According to r2SCAN, monoclinic Sn2Ge6SeS3Te4 (#6) (remark: doubtful: it includes the strain energy of another functional's geometry) has an excess enthalpy over a mechanical mixture of R3m SnGe3Se2Te2 and R3m SnGe3S2Te2 of 14.38 meV atom⁻¹.